We ran BEEF-vdW on rev-vdW-DF2 geometries on an ordered monolayer of the phosphonic acid C6H6F9O3P (R-PO(OH)2 → RPO3H* + H*, R = 1H,1H,2H,2H-perfluorohexyl, H* on a surface anion) on pristine m-WO3(001) (remark: this kind of calculation missed its lab check; at one density or more, protons moved, so the layer isn't quite the equation's product) and found that its surface density that minimises the energy per molecule, of the two values 1.84 and 3.69 is 1.84 molecules/nm².
We ran optB88-vdW on rev-vdW-DF2 geometries on an ordered monolayer of the thiol C12H23F3S (R-SH → RS* + ½ H2, R = 12,12,12-trifluorododecyl) on unmodified aluminum (111) (remark: this kind of calculation missed its lab check) and found that its packing density with the lowest energy per molecule among 3.63, 4.15 and 4.84 is 3.63 molecules/nm².
When an ordered monolayer of the alkyne C6H10 (R-C≡CH → RCC* + ½ H2, R = butyl) on uncoated RuAl(110) substrate is calculated with rev-vdW-DF2 (remark: this kind of calculation missed its lab check; r2SCAN+rVV10's magnetism here may be an artefact), the packing density with the lowest energy per molecule among 3.19, 3.99 and 5.32 is 3.99 molecules/nm².
When an ordered monolayer of the phosphonic acid C12H11O3P (R-PO(OH)2 → RPO3H* + ½ H2, R = biphenyl-4-yl) on bare Ir(111) is calculated with r2SCAN+rVV10 on rev-vdW-DF2 geometries (remark: this kind of calculation missed its lab check), the packing density with the lowest energy per molecule among 3.93, 4.49 and 5.24 is 3.93 molecules/nm².
When an ordered monolayer of the alcohol C18H38O (R-OH → RO* + H*, R = octadecyl, H* on a surface anion) on pristine (1-102) face of the α polymorph of Al2O3 is calculated with rev-vdW-DF2 (remark: this kind of calculation missed its lab check), the surface density that minimises the energy per molecule, of the two values 2.74 and 4.11 is 4.11 molecules/nm².
When an ordered monolayer of the carboxylic acid C3H6O2 (R-COOH → RCOO* + H*, R = ethyl, H* on a surface anion) on clean wurtzite ZnO(10-10) is calculated with BEEF-vdW on rev-vdW-DF2 geometries (remark: this kind of calculation missed its lab check), the packing density with the lowest energy per molecule among 2.98, 3.98 and 4.47 is 2.98 molecules/nm².
We ran rev-vdW-DF2 on an ordered monolayer of the thiol C7H8S (R-SH → RS* + ½ H2, R = benzyl) on uncoated TiN(100) substrate (remark: this kind of calculation missed its lab check) and found that its packing density with the lowest energy per molecule among 3.2, 3.74 and 4.48 is 3.74 molecules/nm².
When an ordered monolayer of the phosphonic acid C8H19O3P (R-PO(OH)2 → RPO3H* + ½ H2, R = octyl) on unmodified nickel (111) is calculated with rev-vdW-DF2 (remark: this kind of calculation missed its lab check), the packing density with the lowest energy per molecule among 3.21, 3.85 and 4.81 is 4.81 molecules/nm².